DFT results

Crystal	Case	Method	Remark	Result
elementary step CH$_{3}$O* → CH$_{3}$* + O* at the Co/Si-terminated (100) surface of CoSi	-	optB88-vdW//rev-vdW-DF2	not checked against measurements	reaction energy (each species adsorbed separately) -0.43 eV
the reaction CH3CHC(O)CHCCHCHCH* + O* → CH3CHC(O)CHCCHCHC* + OH* on Ru(0001)	-	RPBE//rev-vdW-DF2	not checked against measurements	reaction energy (each species adsorbed separately) 0.41 eV
the reaction CHCC* → CH* + C2* on Si-terminated CoSi2(111) precovered with 16.1 Si per nm²	1.12 nm² cell	optB88-vdW//rev-vdW-DF2	not checked against measurements; the products may have a lower form, or attract	reaction energy (each species adsorbed separately) 1.73 eV
a-Al$_{2}$O$_{3}$ slab with 7.2 surface OH per nm²	reaction Ti(NMe2)4 → TiC8H24N4(H)* (in which the surface's O-H bond parts, with what it took from the surface in brackets; Ti(NMe2)4 = tetrakis(dimethylamido)titanium), slab cell with a surface area of 1.11 nm²	HSE06-D3(BJ)//r²SCAN+rVV10	not checked against measurements; one patch of a glass that a learned potential made; the slab has a lower form	reaction energy (from the separated reactants to the adsorbed products) -2.11 eV
amorphous Si3N4 with 4.3 NH2 and 4.3 NH per nm²	reaction [C8H17O3P]H* + MoCl5 → [C8H17O3P]MoCl4* + HCl at a full inhibitor layer of octylphosphonic acid (bound by OctPO3H2 + NH2* → PC8H18O3* + NH3; 4.3 per nm²), less one molecule per cell,, 1.16 nm² cell	HSE06-D3(BJ)//r²SCAN+rVV10	not checked against measurements; a chelated product may be lower; its edge-sharing tetrahedra may be unusually reactive; one patch of a glass that a learned potential made; the reference layer relaxed to a lower form; the separated products may be too high; the slab has a lower form	reaction energy (from the separated reactants to the separated products) 0.50 eV
reaction CHCHCHCO* + O* → CCHCHCO* + OH* on the Rh(111) surface	-	optB88-vdW//rev-vdW-DF2	not checked against measurements	reaction energy (each species adsorbed separately) -0.01 eV
bare molybdenum(110)	reaction [C5H13O2Si]* + Mo(NtBu)2(NMe2)2 → NMe2* + [C5H13O2Si]Mo(NtBu)2(NMe2)* (Mo(NtBu)2(NMe2)2 = bis(tert-butylimido)bis(dimethylamido)molybdenum) at a full inhibitor layer of trimethoxy(propyl)silane (bound by Si(nPr)(OMe)3 → SiC5H13O2* + CH2O* + ½ H2; 2.0 per nm²), slab cell with a surface area of 1.54 nm²	r²SCAN+rVV10	not checked against measurements	reaction energy (from the separated reactants to the adsorbed products) 1.32 eV
the reaction IrF6* + B* → IrF5* + BF* on Ir(111)	-	rev-vdW-DF2	this method puts whole depositions too far uphill	reaction energy (each species adsorbed separately) -2.87 eV